Computed values

formula & symmetry & system & method & remark & result \\
\hline
clean W(110) & - & O atom (in C4H10AlO; bonded to C and Al, and to W of the surface) of reacted AlMe2(OiPr) (split into C4H10AlO (on W) and CH3 (on W)), adsorbate coverage of 0.88 per nm² & PBEsol ΔSCF on r2SCAN+rVV10 geometries & not checked against measurements; other products may be lower & core-level O 1s binding-energy shift (relative to O bonded to C and Al in gaseous AlMe2(OiPr), after adding the adsorbate-free surface's work function) -0.25 eV \\
InGaZnO$_4$ (amorphous, low density, 5.53 g/cm³) & - & O atom (neighbours Ga at 1.83 Å (which has 4 O), Ga at 1.88 Å (4 O), Zn at 2.07 Å (5 O); 3.77 Å from the defect) at an O vacancy (charge 0; the missing O was bonded to 1 In, 2 Ga and 1 Zn; nearest metals Zn at 1.5 Å, Ga at 1.7 Å, Ga at 2.3 Å, In at 2.4 Å and Ga at 3.7 Å) & HSE06 ΔSCF on r2SCAN geometries & not checked against measurements; a learned potential made the glass & core-electron binding energy shift ΔCEBE of O 1s from the O mean in the defect-free film 0.12 eV \\
amorphous oxide with a metal composition of In:Ga:Zn = 3:1:2 & - & O atom (of a hydroxyl; neighbours Zn at 1.94 Å (which has 4 O), In at 2.23 Å (6 O), Ga at 2.33 Å (5 O); H at 0.980 Å; 0.98 Å from the defect) at interstitial H (charge -1; as a hydroxyl; nearest metals Zn at 2.5 Å, Ga at 2.9 Å, In at 2.9 Å, Ga at 2.9 Å and In at 3.0 Å) & HSE06 ΔSCF on r2SCAN geometries & a learned potential made the glass; it may ionize in a larger cell; metals trap two of the electrons, and in HSE06 such forms are almost never as stable as charge +1; without the cell's charged background, about 0.2 eV higher per unit of positive charge & core-electron binding energy shift ΔCEBE of O 1s from the O mean in the defect-free film 1.60 eV \\
β-Si$_3$N$_4$ & - & defect pair of an O dopant on a N site and an O interstitial, charge -3, on the N site with 3 Si at 1.73 to 1.74 Å, atom: O with 2 Si at 1.73 to 1.76 Å, part of the defect & HSE06 ΔSCF on r2SCAN geometries & such values missed their lab check & ΔE$_B$(O 1s) relative to O_N (q = +1) -6.57 eV \\
cuprite (Cu$_2$O) & - & Mg dopant on a Cu site, charge +1, atom: O with 3 Cu at 1.85 to 1.87 Å and 1 Mg at 1.94 Å, 1.6 Å from the defect & PBEsol ΔSCF on r2SCAN geometries & such values missed their lab check & O 1s core-level binding energy shift from the defect-free crystal 0.11 eV \\
non-crystalline Ga-Zn oxide of metal composition Ga:Zn = 1:2 & - & O atom (neighbours Zn at 1.90 Å (which has 4 O), Zn at 1.91 Å (3 O), Zn at 1.93 Å (4 O); 2.94 Å from the defect) at an O vacancy holding two H (charge 0; as two H on metals; the missing O was bonded to 1 Ga and 3 Zn; nearest metals Zn at 1.6 Å, Ga at 1.9 Å, Zn at 1.9 Å, Zn at 3.0 Å and Zn at 3.2 Å) & LAK ΔSCF on r2SCAN geometries & not checked against measurements; a learned potential made the glass & core-electron binding energy shift ΔCEBE of O 1s from the O mean in the defect-free film -1.17 eV \\
bare RuAl (110) substrate & - & O atom (bonded to S) of intact adsorbed SO2, adsorbate coverage of 1.00 per nm² & RPBE ΔSCF on r2SCAN+rVV10 geometries & not checked against measurements & BE(O 1s) + Φ(adsorbate-free surface) − BE(O 1s, O bonded to S in SO$_2$ gas) -5.22 eV \\
diamond cubic Si & Fd-3m & interstitial H next to interstitial O, charge +1, atom: O with 2 Si at 1.61 to 1.66 Å, part of the defect & HSE06 ΔSCF on r2SCAN geometries & such values missed their lab check; one k-point can split like atoms by about 0.3 eV & O 1s BE shift referenced to the O_i defect with charge 0 0.82 eV \\
amorphous In-Ga-Zn oxide (In:Ga:Zn = 3:2:1) & - & O atom (neighbours Zn at 1.99 Å (which has 4 O), In at 2.16 Å (5 O), In at 2.17 Å (6 O), In at 2.46 Å (3 O); 2.4 Å from the defect) at an O vacancy (charge 0; the missing O was bonded to 3 In and 1 Ga; nearest metals In at 1.4 Å, Ga at 2.1 Å, In at 2.3 Å, In at 2.6 Å and Zn at 3.3 Å) & r2SCAN ΔSCF & not checked against measurements; a learned potential made the glass; it may ionize in a larger cell & core-electron binding energy shift ΔCEBE of O 1s from the O mean in the defect-free film 0.05 eV \\
pristine (001) facet of m-HfO$_2$ & - & O atom (bonded to H and C, and to Hf of the surface; donating an H bond to O) of intact adsorbed acetic acid, adsorbate coverage of 0.95 per nm² & PBEsol ΔSCF on r2SCAN+rVV10 geometries & not checked against measurements; the surface is metastable, as it has a lower form; at best metastable, as a reacted form is lower; a bond of the surface opens & O 1s core-level shift with respect to the O atom bound to H and C in gaseous AcOH -1.43 eV \\
bilayer of a-Al$_2$O$_3$ on top of a-In$_3$GaZn$_2$O$_8$ & - & O atom (bonded to 2 Ga at 1.79 to 2.01 Å and 1 Zn at 1.95 Å; 3.5 Å from the defect's centre; 1.5 Å into the amorphous In3GaZn2O8 from the interface) at an O vacancy (charge +2; 0.1 Å into the amorphous In3GaZn2O8 from the interface) in a stack & PBEsol ΔSCF on HSE06 geometries & atoms' shifts narrowly missed their lab check; one small model of the interface; includes a wider rearrangement of the stack; atoms move off their sites & O 1s core-electron binding energy shift (ΔCEBE), zeroed at the interior average of the amorphous In$_3$GaZn$_2$O$_8$ film without the defect 0.58 eV; initial-state part of ΔE$_B$(O 1s) w.r.t. the mean E$_B$ of interior sites in amorphous In$_3$GaZn$_2$O$_8$ with the defect absent 0.28 eV; total minus initial-state O 1s BE shift, both measured from the mean line inside the amorphous In$_3$GaZn$_2$O$_8$ with the defect absent 0.30 eV \\
non-crystalline In-Ga oxide of metal composition In:Ga = 1:1 & - & O atom (of a hydroxyl; neighbours Ga at 1.90 Å (which has 4 O), In at 2.28 Å (6 O), In at 2.56 Å (7 O); H at 0.979 Å; 0.98 Å from the defect) at interstitial H (charge +1; as a hydroxyl; nearest metals Ga at 2.4 Å, In at 2.7 Å, Ga at 3.0 Å, Ga at 3.0 Å and In at 3.1 Å) & r2SCAN ΔSCF & a learned potential made the glass; without the cell's charged background, about 0.2 eV higher per unit of positive charge & core-electron binding energy shift ΔCEBE of O 1s from the O mean in the defect-free film 1.37 eV \\
m-HfO$_2$(010) between two W(110) contacts (5.6 extra O/nm²) & - & O atom (bonded to 4 Hf at 2.10 to 2.22 Å; 3.2 Å from the defect's centre; 4.3 Å into the monoclinic HfO2(010) from the electrode's outer plane) at interstitial O (1.5 Å into the monoclinic HfO2(010) from the electrode's outer plane) in a stack & r2SCAN ΔSCF & atoms' shifts narrowly missed their lab check; one small model of the interface & O 1s chemical shift relative to the same atom in the absence of the defect 0.11 eV \\
adsorbate-free CoSi$_2$(111) cut to expose an intact Si-Co-Si sandwich layer & - & O atom (bonded to C; one of 5 alike) of intact adsorbed Mo(CO)6, adsorbate coverage of 0.91 per nm² & PBEsol ΔSCF on r2SCAN+rVV10 geometries & not checked against measurements; at best metastable, as a reacted form is lower & shift in oxygen 1s binding energy, referred to the vacuum level by adding the adsorbate-free surface's work function, from that of oxygen bonded to carbon in molybdenum hexacarbonyl vapor -1.30 eV \\
amorphous oxide with a metal composition of In:Ga:Zn = 4:2:3 & - & O atom (neighbours Ga at 1.93 Å (which has 5 O), Zn at 2.01 Å (4 O), In at 2.17 Å (6 O), In at 2.28 Å (5 O); 2.52 Å from the defect) at an O vacancy holding two H (charge 0; as two H on metals; the missing O was bonded to 3 In and 1 Zn; nearest metals Zn at 2.1 Å, In at 2.2 Å, In at 2.3 Å, In at 2.5 Å and Zn at 3.1 Å) & LAK ΔSCF on r2SCAN geometries & not checked against measurements; a learned potential made the glass & core-electron binding energy shift ΔCEBE of O 1s from the O mean in the defect-free film -0.23 eV \\
Si$_{0.5}$Ge$_{0.5}$(100) surface with OH bound to the Si atom and H to the Ge atom of each dimer, on alternating sides of the row & - & O atom (in OH; bonded to H, and to Si of the surface) of reacted H2O2 (split into O (on Si), OH (on Si) and H2O (with OH from the slab, with no bond to the surface)), adsorbate coverage of 0.82 per nm² & PBEsol ΔSCF on r2SCAN+rVV10 geometries & not checked against measurements; one random arrangement of the alloy; other products may be lower & O 1s XPS chemical shift vs. O bonded to both H and O in the free H$_2$O$_2$ molecule -4.38 eV \\
a-SiO$_2$/β-Ga$_2$O$_3$($\bar{2}$01) & - & O atom (bonded to 2 Si at 1.60 Å with an angle of 140°; 6.0 Å into the amorphous SiO2 from the interface) in a stack & r2SCAN ΔSCF on HSE06 geometries & atoms' shifts narrowly missed their lab check; one small model of the interface; includes this model's interface dipole & ΔBE of O 1s (reference: mean line inside β-Ga$_2$O$_3$) 1.28 eV \\
cubic In$_2$O$_3$ & - & defect pair of a C dopant on an O site and a missing O atom, charge 0, atom: O with 4 In at 2.14 to 2.28 Å, 2.6 Å from the defect & r2SCAN ΔSCF & such values missed their lab check & O 1s core-level binding energy shift from the defect-free crystal 0.52 eV; initial-state component of the oxygen 1s XPS chemical shift, referenced to the defect-free host 0.66 eV; core-hole screening component of the oxygen 1s XPS chemical shift vs. the defect-free crystal -0.14 eV \\
amorphous SiO$_2$ with 4.1 Si-CH$_3$ groups/nm² & - & O atom (in OH; bonded to H, and to C of the surface; accepting an H bond from O, donating an H bond to O) of reacted H2O2 (split into OH (on Si) and CH4O (with CH3 from the slab, with no bond to the surface)), adsorbate coverage of 0.69 per nm² & PBEsol ΔSCF on r2SCAN+rVV10 geometries & not checked against measurements; one small patch, and a learned potential made the glass; other products may be lower & O 1s XPS chemical shift vs. O bonded to both H and O in the free H$_2$O$_2$ molecule -2.79 eV \\
amorphous HfO2 between Ru(0001) electrodes & - & O atom (bonded to 4 Hf at 2.11 to 2.27 Å; 3.3 Å into the amorphous HfO2 from the electrode's outer plane) in a stack & LAK ΔSCF on r2SCAN geometries & atoms' shifts narrowly missed their lab check; one small model of the interface; the stack has a lower, rebuilt form; the shift's zero is unsure by a few tenths of an eV & O 1s core-level shift with respect to the mean binding energy in a-HfO$_2$ 3–5.5 Å from the metal 0.11 eV \\
SiO$_2$/4H-SiC stack with (0001) and (000-1) interfaces & - & O atom (bonded to 2 Si at 1.58 to 1.84 Å with an angle of 115°; 1.8 Å from the defect's centre; 3.0 Å into the amorphous SiO2 from the interface at the Si face (0001) of 4H-SiC) at a Si dangling bond (backed by three O) (charge -1; 4.7 Å into the amorphous SiO2 from the interface at the Si face (0001) of 4H-SiC) in a stack & PBEsol ΔSCF on HSE06 geometries & atoms' shifts narrowly missed their lab check; one small model of the interface & O 1s chemical shift relative to the same atom in the absence of the defect -2.34 eV; O 1s binding-energy shift excluding final-state screening, vs. the same atom with no defect -1.88 eV; final-state term of ΔE$_B$(O 1s) relative to the same atom in the defect-free model -0.46 eV \\
Al$_2$O$_3$/SiO$_2$/Si(001) & - & O atom (bonded to 2 Si at 1.61 to 1.64 Å with an angle of 128°; 1.7 Å into the amorphous SiO2 from the Si/SiO2 interface at the channel's lower face) in a stack & PBEsol ΔSCF on HSE06 geometries & atoms' shifts narrowly missed their lab check; one small model of the interface & O 1s core-electron binding-energy shift ΔE$_b$ against the interior average of the amorphous SiO$_2$ on the top face of the channel -0.41 eV; O 1s ΔBE (initial-state part, ref. mean BE inside a-SiO$_2$ on the top side of the channel) -0.12 eV; O 1s BE shift due to final-state effects, relative to the average line inside the amorphous SiO$_2$ layer on the upper side of the channel -0.29 eV \\
amorphous oxide with a metal composition of In:Ga:Zn = 10:1:1 & - & O atom (neighbours In at 2.08 Å (which has 6 O), In at 2.18 Å (6 O), In at 2.26 Å (6 O), In at 2.63 Å (5 O); 2.6 Å from the defect) at an O vacancy (charge 0; the missing O was bonded to 2 In and 1 Zn; nearest metals In at 1.7 Å, In at 1.9 Å, Zn at 2.1 Å, In at 3.4 Å and In at 3.5 Å) & r2SCAN ΔSCF & not checked against measurements; a learned potential made the glass; it may ionize in a larger cell & core-electron binding energy shift ΔCEBE of O 1s from the O mean in the defect-free film -0.36 eV \\
bilayer of a-Al$_2$O$_3$ on top of a-InGaZnO$_4$ & - & O atom (bonded to 1 Ga at 1.87 Å, 2 Zn at 2.04 to 2.17 Å and 1 In at 2.17 Å; 3.5 Å from the defect's centre; 4.1 Å into the amorphous InGaZnO4 from the interface) at interstitial H (charge +1; 4.7 Å into the amorphous InGaZnO4 from the interface) in a stack & HSE06 ΔSCF & atoms' shifts narrowly missed their lab check; one small model of the interface; includes a wider rearrangement of the stack; not converged with the cell's size & O 1s core-electron binding energy shift (ΔCEBE), zeroed at the interior average of the amorphous InGaZnO$_4$ film without the defect 1.07 eV \\